1. bare Ru(0001) surface, surface Ru atom (bonded to H and 9 Ru, and to Si of the adsorbate; 0.1 Å above the adsorbate-free surface's top heavy atom; one of 3 alike) beside reacted SiH4 (split into SiH (on Ru) and 3 × H (on Ru)), adsorbed at a surface density of 0.99 × 10¹⁴ per cm²: r2SCAN on r2SCAN+rVV10 geometries (remark: other products may be lower) Bader charge of Ru (ground state) -0.19 e, Bader charge of Ru (with the core hole, counting its charge) -0.47 e, range of the initial-state Ru 3d5/2 shifts over the like atoms (highest less lowest) 0.08 eV
2. nickel monosilicide (space group Pnma), Ruᵢ migration, lattice parameters b < a < c: r²SCAN Bader charge of Ru (at the transition state) -1.62 e, magnetic moment of Ru (at the transition state) 0.0 μB, relaxation volume (at the transition state) 23.9 Å³, shortest Ru-Si distance (at the transition state) 2.21 Å, shortest Ru-Ni distance (at the transition state) 2.46 Å
3. a-SiO₂ (4.1 OH/nm²), Ru atom (in a molecule with no bond to the surface; bonded to 7 C) of intact adsorbed tricarbonyl(1,3-cyclohexadiene)ruthenium, adsorbed at a surface density of 0.69 × 10¹⁴ per cm²: r2SCAN on r2SCAN+rVV10 geometries (remark: one small patch, and a learned potential made the glass; the surface is metastable, as it has a lower form) Bader charge of Ru (ground state) 0.75 e, Bader charge of Ru (with the core hole, counting its charge) 0.36 e, adsorbate's gain of Bader electrons with the core hole (which overstates the charge transfer) 0.05
4. one Ru atom on free-standing monolayer h-BN with a 21.8° tilt boundary of pentagons and heptagons, with B-B bonds, where it lands from above: r2SCAN+rVV10 Bader charge of Ru -0.16 e, Hirshfeld moment of Ru 1.91 μB, net spin moment 2 μB, shortest Ru-B distance 2.00 Å
5. pristine RuAl(110), surface Ru atom (bonded to 6 Al and 4 Ru, and to Br of the adsorbate; 0.1 Å above the adsorbate-free surface's top heavy atom; one of 2 alike) beside adsorbed atomic Br, adsorbed at a surface density of 1.00 × 10¹⁴ per cm²: r2SCAN on r2SCAN+rVV10 geometries Bader charge of Ru (ground state) -1.53 e, Bader charge of Ru (with the core hole, counting its charge) -1.40 e
6. an extra Ru atom in amorphous W2N, relaxed from the largest voids, mean over sites: r²SCAN (remark: a learned potential made the glass) Bader charge of Ru (at rest) -0.18 e, Bader volume of Ru (at rest) 16.1 Å³, magnetic moment of Ru (at rest) 0.0 μB, distance from Ru to its nearest atom (at rest) 2.15 Å
7. Mo(110), with half a layer of O in threefold hollows (2×1), Ru atom (bonded to 7 C) of intact adsorbed tricarbonyl(2,3-dimethylbutadiene)ruthenium, coverage 0.89 per nm²: r2SCAN on r2SCAN+rVV10 geometries (remark: at best metastable, as a reacted form is lower) Bader charge of Ru (ground state) 0.70 e, Bader charge of Ru (with the core hole, counting its charge) 0.32 e, adsorbate's gain of Bader electrons with the core hole (which overstates the charge transfer) 0.94
8. Ru single atom on pristine 1H-phase MoSe₂ monolayer, free-standing, at its landing site: r2SCAN+rVV10 Bader charge of Ru 0.23 e, Hirshfeld moment of Ru 1.35 μB, net spin moment 2 μB, shortest Ru-Se distance 2.35 Å, shortest Ru-Mo distance 2.75 Å
9. one Ru atom on free-standing graphene with a four-atom hole (one C and its three neighbours), where it lands: r2SCAN+rVV10 Bader charge of Ru 0.85 e, shortest Ru-C distance 2.05 Å
10. amorphous La₂Si₂O₇ with one added Ru atom, charge state +2, averaged over the lowest-energy site in each cell: r²SCAN (remark: a learned potential made the glass) Bader charge of Ru 1.05 e, net spin moment 2 μB
11. amorphous Ta₇₅Si₂₅ with one added Ru atom, largest interstitial voids as initial sites, relaxed, arithmetic mean over sites: r²SCAN (remark: a learned potential made the glass) Bader charge of Ru (at the easiest hop's saddle) -1.30 e, Bader volume of Ru (at the easiest hop's saddle) 18.8 Å³, magnetic moment of Ru (at the easiest hop's saddle) 0.0 μB, distance from Ru to its nearest atom (at the easiest hop's saddle) 2.38 Å
12. single Ru atom on free-standing 1L 1H-MoS₂ with one S vacancy in the upper face at ε = +2% (biaxial tension), where the adatom comes to rest after approaching the upper face: r2SCAN+rVV10 Bader charge of Ru 0.09 e, Hirshfeld moment of Ru 1.89 μB, net spin moment 2 μB, shortest Ru-Mo distance 2.62 Å